[LDA] 1T-TaS₂: DOS near E_F (about ±0.4 eV) = 0.461 states/eV per atom
[PBE+rVV10L] Ag, (0001)-oriented slab, about 14 Å thick, with Ti for the outermost Ag: E_vac − E_F = 4.50 eV
[MACE-MPA-0 (machine-learned potential)] TiVC₂(11-20) slab (R-3m), 7.5 Å film: surface energy σ = 2.88 J m-2
[GLLB-SC] Mo₂Se₃Te (Pmc2₁): directionally averaged hole effective mass (harmonic mean) = 1.077 m_e
[GGA-PBEsol] CsLuS2 (P63/mmc), (11-20) surface, 5.9 Å film (remark: doubtful): theoretical electronic band gap = 1.85 eV
[PET-OMAD-S (machine-learned potential)] Al₂In₂PAs₃ (Pmm2): formation energy per atom = -0.32 eV per atom
[GGA-PBE] TaSiC2 (R3m), (11-20) surface, 8.0 Å film: DOS near E_F (about ±0.2 eV) = 0.243 states/eV per atom
[PBE+D3(BJ)] MoSSe (Imm2), 2D sheet, 2 layers: ionization potential (IP) = 5.18 eV
[GGA-PBE] SrCu₂N₂(110) slab (P2/m), 10.0 Å film: surface energy σ = 0.06 J m-2
[GGA-PBE] Cd₄As₂S(11-20) slab (P3m1), 4.4 Å film: ionization potential (IP) = 5.25 eV
[revPBE] SiGe (Imm2), substitutional aluminum on the silicon site (AlSi) (site 1 of 3), 1 in 15 (remark: doubtful: it includes the strain energy of another functional's geometry): energy of substitution = 0.51 eV
[HSE06@PBE] NbMo₂ReS₈ (Pm), 2D sheet, 2 layers: theoretical E_g^dir = 1.569 eV
[GGA-PBEsol] CoZnAsBr (R3m): DOS near E_F (about ±0.2 eV) = 0.345 states/eV per atom, ⟨v_F⟩ = 3.600 10⁵ m/s
[GGA-PBEsol] Ti₄CN₃ (P-3m1), neutral carbon monovacancy (VC), 32-atom cell, from the pure elements: defect formation enthalpy ΔH_f = 1.86 eV
[revPBE+D3(BJ)] Mg₃Zn₄O₇ (Cm): theoretical max. energy gap near E_F = 1.760 eV, theoretical HOMO-LUMO gap = 1.760 eV
[GLLB-SC] MoSeTe (P6₃mc): directionally averaged hole effective mass (harmonic mean) = 1.169 m_e
[r²SCAN] Hf₂Ti₄C₃N₃ (C2), substitutional boron on the nitrogen site (BN) (site 2 of 3), 1 in 9: unit-cell parameter a = 5.405 Å, lattice constant b = 9.338 Å, length of lattice vector c = 5.405 Å, mean distance between the dopant and its 6 nearest neighbours = 2.224 Å, relative change in volume per atom = 0.965 %
[MACE-MPA-0 (machine-learned potential)] Pt2GeSi (Pmn21) (remark: without LO-TO splitting): highest Γ-point phonon frequency = 355 1/cm
[r²SCAN] Zn₂SeTe (R3m), neutral selenium interstitial (Seᵢ), under +0.5% of biaxial strain in the (0001) plane ({111} on the underlying cubic axes), 28-atom cell: theoretical max. energy gap near E_F = 1.471 eV, theoretical HOMO-LUMO gap = 1.471 eV; vs experimental value: undoped ZnSe0.5Te0.5 (alloy, F-43m): band gap 2.12 eV
[GGA-PBEsol] In₄P₃As (R3m), substitutional tin on the indium site (SnIn) (site 3 of 4), 1 in 16: energy of substitution = 0.87 eV
[rev-vdW-DF2] Pt3Se4Te2 (P3m1): formation energy per atom = -0.36 eV per atom
[GGA-PBEsol] ZrN (P6₃/mmc), under +0.8% of biaxial strain in the (0001) plane: unit-cell parameter a = 3.190 Å, length of lattice vector c = 5.421 Å
[GGA-PBE] HfTaNbC3 (I4mm), (110) surface, 9.1 Å film: DOS near E_F (about ±0.2 eV) = 0.239 states/eV per atom
[GGA-PBE] Au₂InSb(100) slab (P2₁/m), 11.2 Å film: E_vac − E_F = 4.50 eV